Calculated properties

a 3-atom Ti cluster on monolayer MoTe2, lowest heaped or upright form by r2SCAN+rVV10 => min. d(Ti–Ti), intracluster 2.31 Å, d_min(Te_surf) 2.83 Å, Q_Bader of the cluster 1.09 e, net spin magnetisation of the cluster by Hirshfeld partitioning 4.5 μ_B, E_adh (vs. isolated cluster at its as-adsorbed geometry, positive if bound) 2.63 eV